## monoclinic NbS2Br2 (C2/m), at 600 K
r2SCAN+rVV10 results
median phonon mean free path for heat conduction: 22 nm
median vg of heat-carrying phonons: 2.4 km/s
median lifetime of the phonons responsible for heat conduction: 8.0 ps

## rhombohedral BiCaO3 (R3), at 300 K
r2SCAN meta-GGA results
median phonon mean free path for heat conduction: 51 nm
median vg of heat-carrying phonons: 2.4 km/s
median lifetime of the phonons responsible for heat conduction: 17 ps

## trigonal BiMg3Sb (P3m1), at 300 K
r2SCAN+rVV10 results
median phonon mean free path for heat conduction: 8.3 nm
median vg of heat-carrying phonons: 1.9 km/s
median lifetime of the phonons responsible for heat conduction: 5.2 ps

## LiF, at 300 K
r2SCAN meta-GGA results
median phonon mean free path for heat conduction: 14 nm
median vg of heat-carrying phonons: 4.5 km/s
median lifetime of the phonons responsible for heat conduction: 3.0 ps

## monoclinic ScOI (C2/m), at 600 K
r2SCAN+rVV10 results
median phonon mean free path for heat conduction: 3.7 nm
median vg of heat-carrying phonons: 2.2 km/s
median lifetime of the phonons responsible for heat conduction: 2.2 ps

## rhombohedral RhFeCa3O6 (R-3c), at 300 K
r2SCAN+U results
median phonon mean free path for heat conduction: 15 nm
median vg of heat-carrying phonons: 3.6 km/s
median lifetime of the phonons responsible for heat conduction: 3.5 ps

## trigonal P (P-3m1), at 600 K
r2SCAN+rVV10 results
median phonon mean free path for heat conduction: 50 nm
median vg of heat-carrying phonons: 4.2 km/s
median lifetime of the phonons responsible for heat conduction: 9.6 ps

## alpha-GdB3O6, at 600 K
r2SCAN meta-GGA results
median phonon mean free path for heat conduction: 1.5 nm
median vg of heat-carrying phonons: 3.3 km/s
median lifetime of the phonons responsible for heat conduction: 0.53 ps

## dehydrated dioptase (CuSiO3), at 600 K
r2SCAN meta-GGA results
median phonon mean free path for heat conduction: 31 nm
median vg of heat-carrying phonons: 3.2 km/s
median lifetime of the phonons responsible for heat conduction: 9.0 ps

## BaErCuSe3 (Cmcm), at 300 K
r2SCAN+rVV10 results
median phonon mean free path for heat conduction: 26 nm
median vg of heat-carrying phonons: 1.8 km/s
median lifetime of the phonons responsible for heat conduction: 14 ps

## VTe (P4/nmm), at 600 K
r2SCAN+rVV10 results
median phonon mean free path for heat conduction: 19 nm
median vg of heat-carrying phonons: 1.7 km/s
median lifetime of the phonons responsible for heat conduction: 10 ps

## rhombohedral CaCN2 (R-3m), at 300 K
r2SCAN meta-GGA results
median phonon mean free path for heat conduction: 24 nm
median vg of heat-carrying phonons: 4.0 km/s
median lifetime of the phonons responsible for heat conduction: 5.6 ps